Calculated properties

A (100) slab of tetragonal NPtScTi2 (I4/mcm) (5.7 Å thin film) was studied in optB88-vdW, where its mean density of states in a window of roughly ±0.2 eV centred on EF equals 0.839 states/eV per atom. Within DFT (r2SCAN), a (010) slab of orthorhombic Ge2SiSn (Pmc21) (14.2 Å layer with hydrogen surface passivation) is found to have a conduction band minimum below the vacuum level of 3.78 eV. Within hybrid DFT (HSE06), tetragonal CoFe5Ni4 (P4/mmm) is found to have a magnetization M of 1.97 μB/atom. Within DFT (r2SCAN), monoclinic Cl3RbSn (P21/m) is found to have a ΔEf of -1.63 eV per atom. Hf(U) in orthorhombic B4ReU (Cmmm) (1 out of 4) was studied in hybrid DFT (HSE06), where its ΔE_sub equals 0.00 eV. Within hybrid DFT (HSE06), a film with its surfaces parallel to the (10-10) planes of BiInO2 (~9 Å thick, indexed on the ordered crystal's axes, outermost Bi replaced by Sb) (remark: doubtful) is found to have an electron work function of 4.33 eV. YNi5B2 (Immm) was studied in DFT (r2SCAN), where its cell length a equals 3.450 Å, its cell parameter along the b axis equals 6.104 Å and its unit-cell edge length c equals 8.371 Å. Within DFT-LDA, trigonal CsFeH6MgRb (P3m1) is found to have a ΔEf of -0.41 eV per atom. Within DFT (PBEsol), a (100) film of Hf4Se (about 8 Å thick) is found to have a mean density of states in a window of roughly ±0.2 eV centred on EF of 1.206 states/eV per atom. Si(Ga) in cubic CoGaSn (F-43m) (1 out of 8) was studied in hybrid DFT (HSE06), where its ΔE_sub equals -0.03 eV. V(O)^0 (site 3 of 5) in monoclinic B3Cd5ClO9 (Cm) (periodic cell with 36 atoms) was studied in hybrid DFT (HSE06), where its avg. 1NN radial relaxation around the defect (+ outward, − inward) equals 0.064 Å and its greatest distance moved by any host atom equals 0.876 Å. Within DFT (PBEsol), In(Zn) in tetragonal Cu3Ni4Zn (I4/mmm) (1 out of 4) is found to have a ΔE_sub of 0.11 eV. Within DFT (PBEsol), Mg(Ca)^0 (site 1 of 2) in tetragonal Ca3In12Mg (P4/mmm) (32-atom cell, chemical potentials of the pure elements) is found to have a formation enthalpy of 1.38 eV. Ge(In) in orthorhombic InN3ScY (Pmmn) (1 out of 8) was studied in DFT (r2SCAN), where its calculated largest energy gap near the Fermi level equals 1.202 eV and its calculated E_gap (HOMO-LUMO) equals 0.000 eV. A (11-20) slab of rhombohedral Ga2MgPt2Zn2 (R-3m) (10.8 Å thin film) was studied in hybrid DFT (HSE06), where its calculated band-gap energy equals 0.00 eV. Within HSE12s, a (100) slab of tetragonal CuHfPdSi2 (I-4m2) (7.5 Å thin film) (remark: doubtful: it includes the strain energy of another functional's geometry) is found to have a surface formation energy of 2.06 J m-2. Cr substituting for Zn in Cu2ZnSiS4 (Pmn21) (1 in 4) was studied in hybrid DFT (HSE06) (remark: doubtful: it includes the strain energy of another functional's geometry), where its ΔE_sub equals 0.40 eV. Within DFT (PBEsol), a neutral Ca-on-Ir antisite in Ca2TiIr3 (P63/mmc) (36-atom cell, from the pure elements) is found to have a formation enthalpy of 2.47 eV. A (101) slab of O2V(R) (7.2 Å thin film) was studied in DFT (PBEsol), where its electron work function equals 4.83 eV. Measurements on VO2 (P21/c) find a work function of 4.81 eV. Within r2SCAN+rVV10, Se(W)^0 (site 2 of 2) in trigonal CrS4Se2W2 (P3m1) (36-atom cell, chemical potentials of the pure elements) (remark: doubtful: the cells may be in different spin or electronic states, so their differences needn't come from the stated change) is found to have a formation enthalpy of 6.83 eV. Within DFT (PBEsol), triclinic Cd4MgS6Zn (P1) is found to have an orientationally averaged effective hole mass (harmonic average) of 0.356 mₑ and a Cd2MgS3–Cd2ZnS3 mixing energy (Cc endmembers as reference) of 1.711 meV atom⁻¹. monoclinic BiSb3Sc6Te2 (C2) was studied in DFT (PBEsol), where its average volume per atom equals 24.8 Å3/atom. Within MACE-MPA-0 (machine-learned potential), a (11-20) slab of rhombohedral InNi2Y (R-3m) (8.8 Å thin film) is found to have a surface formation energy of 1.19 J m-2. Within DFT (PBEsol), Ta(Nb) in tetragonal Nb2O7Sr3 (I4/mmm) (1 out of 4) is found to have a ΔE_sub of -0.22 eV. Within DFT (r2SCAN), a (100) slab of tetragonal AgAlHg2Se4 (I-42m) (6.0 Å thin film) is found to have a surface formation energy of 0.33 J m-2. Within DFT (PBEsol), Ra2NaAg3Si2S8 (P2) is found to have an average nearest-neighbor distance around Ag (CN = 2) of 2.557 Å and an average nearest-neighbor distance around Na (CN = 2) of 2.681 Å. Within r2SCAN+D3(BJ), Cl(Te) in hexagonal STeW (P-6m2) (1 out of 8) is found to have a ΔE_sub of -0.75 eV. Within hybrid DFT (HSE06), a (11-20) slab of rhombohedral Cl6NaTl2Y (R-3) (11.3 Å thin film) is found to have a conduction band minimum below the vacuum level of 2.78 eV. triclinic Cl2Sb5Se18Y25 (P1) (long dopant–dopant distance) was studied in hybrid DFT (HSE06), where its mean density of states in a window of roughly ±0.4 eV centred on EF equals 0.423 states/eV per atom. monoclinic BaCu4P2 (C2/m) was studied in DFT (PBEsol), where its frequency of the lowest Γ-point optical mode (negative values denote imaginary frequencies) equals 72.41 cm⁻¹. Gd(Zr) in scheelite GeO4Zr (1 out of 4) was studied in DFT (r2SCAN), where its total magnetization of the cell equals 6 μ_B and its maximum local spin moment equals 6.838 μ_B. BaMgPtGe2 (I-4m2) was studied in DFT (r2SCAN), where its mean density of states in a window of roughly ±0.2 eV centred on EF equals 0.379 states/eV per atom.